| crystal | space group | functional | mean electron effective mass [electron masses] |
|---|---|---|---|
| InAl5SbAs5 | Pmm2, #25 | PBEsol | 0.18 |